Compound & System & Method & Remark & Result \\
\hline
the reaction SiH2Cl2* → SiHCl2* + H* on Si-terminated C54-TiSi2(111) precovered with 15.4 F per nm² & 1.36 nm² cell & rev-vdW-DF2 & this method missed its lab check on clean surfaces' barriers; the layer has a lower arrangement that the search missed; the surface itself rearranges; counts from the reactant's rearranged layer; may include a further rebuilding of the surface & E$_{TS}$ relative to the gas-phase reactant 1.11 eV \\
HCOOH* → HCOO* + H* on Rh(211) precovered with 5.6 Cl/nm² & 1.07 nm² surface supercell & RPBE//rev-vdW-DF2 & any barrier to entering the layer is left out & E$_{TS}$ relative to the gas-phase reactant 1.02 eV \\
reaction Cu(P(CH3)3)(Cp)* → Cu(P(CH3)3)* + (Cp)* on Al-terminated θ-CuAl2(001) precovered with 15.9 Al per nm² & 1.83 nm² surface supercell & optB88-vdW//rev-vdW-DF2 & the same calculation in rev-vdW-DF2 missed its lab check on clean surfaces' barriers; the saddle has no imaginary mode on a rigid slab; the saddle is mainly another motion than the bond's breaking & E$_{TS}$ relative to the gas-phase reactant -1.89 eV; change in apparent activation energy relative to the clean surface, both measured from the gas phase 0.01 eV \\
the reaction SiH3N(CH3)2* → SiH2N(CH3)2* + H* on Co/Si-terminated CoSi2(110) & - & r2SCAN+rVV10//rev-vdW-DF2 & the same calculation in rev-vdW-DF2 missed its lab check; it probably has a faster way to split; DFT didn't follow the whole path & E$_{TS}$ relative to the gas-phase reactant -0.90 eV \\
dissociation of adsorbed CH$_{3}$OH into CH$_{2}$OH* and H* on Ru(0001) bearing 1.3 1,5-cyclooctadiene per nm² & 1.59 nm² cell, cod: 1,5-cyclooctadiene & r2SCAN+rVV10//rev-vdW-DF2 & the same calculation in rev-vdW-DF2 missed its lab check on clean surfaces' barriers; any barrier to entering the layer is left out & E$_{TS}$ relative to the gas-phase reactant 0.04 eV \\
reaction Ru(Me-amd)2(CO)2* → Ru(Me-amd)2(CO)* + CO* on Al-terminated RuAl(100) precovered with 14.9 Al per nm² & 1.61 nm² cell, Me-amd: N,N'-dimethylacetamidinate & RPBE//rev-vdW-DF2 & the saddle has no imaginary mode on a rigid slab; the surface itself rearranges; the layer is metastable; an earlier saddle may be higher & E$_{TS}$ relative to the gas-phase reactant 2.11 eV \\
dissociation of adsorbed CH$_{3}$OH into CH$_{3}$O* and H* on Ir(111) bearing 1.9 hexafluoroacetylacetonate per nm² & 1.61 nm² cell, hfac: hexafluoroacetylacetonate & optB88-vdW//rev-vdW-DF2 & the same calculation in rev-vdW-DF2 missed its lab check on clean surfaces' barriers; the barrier may be too high, as the path starts above the reactants' lowest state; any barrier to entering the layer is left out & E$_{TS}$ relative to the gas-phase reactant 0.10 eV \\
CH$_{3}$CH$_{2}$OH* → CH$_{2}$CH$_{2}$OH* + H* on Cp-precovered Mo(110) (2.3 Cp/nm²) & 1.75 nm² surface supercell & r2SCAN+rVV10//rev-vdW-DF2 & the same calculation in rev-vdW-DF2 missed its lab check on clean surfaces' barriers; any barrier to entering the layer is left out & E$_{TS}$ relative to the gas-phase reactant -0.04 eV \\
AlI$_{3}$* → AlI$_{2}$* + I* on Al$_{3}$Ta(110), Al-terminated, 8.6 CH$_{3}$O nm⁻² precoverage & 1.4 nm² surface supercell & optB88-vdW//rev-vdW-DF2 & the same calculation in rev-vdW-DF2 missed its lab check on clean surfaces' barriers; the layer has a lower arrangement that the search missed; the surface itself rearranges; only an estimate, as no saddle converged & E$_{TS}$ relative to the gas-phase reactant -0.15 eV \\
reaction Mo((CH3)3CN)2(N(CH3)2)2* → Mo((CH3)3CN)2(N(CH3)2)* + N(CH3)2* on Si-terminated tetragonal MoSi2(112) precovered with 4.8 H per nm² & 1.65 nm² surface supercell & RPBE//rev-vdW-DF2 & - & E$_{TS}$ relative to the gas-phase reactant 0.64 eV; change in apparent activation energy relative to the clean surface, both measured from the gas phase 0.47 eV \\
Co(CH$_{2}$CHCH$_{2}$)(CO)$_{3}$* → Co(CO)$_{3}$* + CH$_{2}$CHCH$_{2}$* on the (100) face of CoSi, Co/Si-terminated, with 2.6 CH$_{2}$CHCH$_{2}$ nm⁻² preadsorbed & 1.56 nm² surface supercell & rev-vdW-DF2 & this method missed its lab check on clean surfaces' barriers; any barrier to entering the layer is left out & E$_{TS}$ relative to the gas-phase reactant -0.37 eV \\
the reaction SiH3N(CH3)2* → N(CH3)2* + SiH3* on Ni-terminated δ-Ni2Si(100) (axes b < a < c) precovered with 3.8 N(CH3)2 per nm² & 1.05 nm² cell & optB88-vdW//rev-vdW-DF2 & the same calculation in rev-vdW-DF2 missed its lab check on clean surfaces' barriers; the barrier may be too high, as the path starts above the reactants' lowest state; the layer rearranges into a higher form than its reference, and a lower one may exist & E$_{TS}$ relative to the gas-phase reactant 0.63 eV; change in apparent activation energy relative to the clean surface, both measured from the gas phase 1.90 eV \\
reaction AlH3(N(CH3)3)* → AlH2(N(CH3)3)* + H* on Al/Ni-terminated NiAl(110) precovered with 2.4 dmap per nm² & 1.64 nm² cell, dmap: 1-dimethylamino-2-propoxide & optB88-vdW//rev-vdW-DF2 & the same calculation in rev-vdW-DF2 missed its lab check on clean surfaces' barriers; the layer has a lower arrangement that the search missed; any barrier to entering the layer is left out & E$_{TS}$ relative to the gas-phase reactant -1.66 eV \\
the reaction TiCpCl3* → TiCpCl2* + Cl* on Al-terminated Al3Ti(110) precovered with 17.1 H per nm² & 1.4 nm² cell & optB88-vdW//rev-vdW-DF2 & the same calculation in rev-vdW-DF2 missed its lab check on clean surfaces' barriers; the layer rearranges into a higher form than its reference, and a lower one may exist; the search may have missed a lower arrangement of the layer; any barrier to entering the layer is left out & E$_{TS}$ relative to the gas-phase reactant -1.02 eV \\
the reaction SiFI3* → SiFI2* + I* on Si-terminated Mo5Si3(110) & - & RPBE//rev-vdW-DF2 & - & E$_{TS}$ relative to the gas-phase reactant 0.51 eV \\
Co(CO)$_{4}$* → Co(CO)$_{3}$* + CO* on H-precovered (4.4 nm⁻²) Al/Co-terminated CoAl(110) & 0.91 nm² surface supercell & optB88-vdW//rev-vdW-DF2 & the same calculation in rev-vdW-DF2 missed its lab check on clean surfaces' barriers & E$_{TS}$ relative to the gas-phase reactant -3.63 eV \\
SiH$_{2}$Cl$_{2}$* → SiH$_{2}$Cl* + Cl* on NiSi$_{2}$(111), Si-terminated, 5.2 CH$_{2}$CHCH$_{2}$ nm⁻² precoverage & 1.15 nm² surface supercell & rev-vdW-DF2 & this method missed its lab check on clean surfaces' barriers; the layer has a lower arrangement that the search missed; the surface itself rearranges; the layer rearranges into a higher form than its reference, and a lower one may exist; the search may have missed a lower arrangement of the layer; the barrier may be too low, as DFT didn't follow the whole path & E$_{TS}$ relative to the gas-phase reactant 1.25 eV \\
Si$_{2}$H$_{6}$* → 2SiH$_{3}$* step on Si-terminated TaSi$_{2}$(10$\bar{1}$2) + 15.7 F/nm² & 1.53 nm² surface supercell & rev-vdW-DF2 & this method missed its lab check on clean surfaces' barriers; the layer has a lower arrangement that the search missed; the barrier may be too high, as the path starts above the reactants' lowest state; the surface itself rearranges; counts from the reactant's rearranged layer; the top may be too high, as its layer is in a higher form than the reactant's; the search may have missed a lower arrangement of the layer; may include a further rebuilding of the surface; a lower path, on which other bonds change too, may exist & E$_{TS}$ relative to the gas-phase reactant 1.29 eV \\
reaction Ni(CH2CHCH2)(Cp)* → Ni(CH2CHCH2)* + (Cp)* on Ni/Si-terminated NiSi(111) precovered with 3.5 CH3 per nm² & 1.16 nm² surface supercell & r2SCAN+rVV10//rev-vdW-DF2 & the same calculation in rev-vdW-DF2 missed its lab check on clean surfaces' barriers; the barrier may be far too high, as the path may not begin at the reactant's lowest pose; the layer rearranges into a higher form than its reference, and a lower one may exist & E$_{TS}$ relative to the gas-phase reactant -0.56 eV \\
decomposition of surface-bound SiH$_{3}$CH$_{3}$ to surface-bound SiH$_{2}$CH$_{3}$ and H on Si-terminated PtSi(011) (b < a < c) bearing an F precoverage of 7.6 per nm² & 1.58 nm² surface supercell & optB88-vdW//rev-vdW-DF2 & the same calculation in rev-vdW-DF2 missed its lab check on clean surfaces' barriers; the layer has a lower arrangement that the search missed; the saddle has no imaginary mode on a rigid slab; the surface itself rearranges; counts from the reactant's rearranged layer; the top may be too high, as its layer is in a higher form than the reactant's; may include a further rebuilding of the surface; any barrier to entering the layer is left out & E$_{TS}$ relative to the gas-phase reactant 0.18 eV \\
SiH$_{3}$CH$_{3}$(a) → SiH$_{2}$CH$_{3}$(a) + H(a) on Si-terminated NbSi$_{2}$(10$\bar{1}$2) predosed to a coverage of 16.3 F atoms/nm² & 1.53 nm² surface supercell & optB88-vdW//rev-vdW-DF2 & the same calculation in rev-vdW-DF2 missed its lab check on clean surfaces' barriers; the layer has a lower arrangement that the search missed; the surface itself rearranges; the layer rearranges into a higher form than its reference, and a lower one may exist; may include a further rebuilding of the surface & E$_{TS}$ relative to the gas-phase reactant 1.24 eV \\